- Rh5Zn (101) (P4/mmm, #123), 5.2 Å film: DFT (PBEsol) DOS within ~0.2 eV of E_F 1.646 states/eV per atom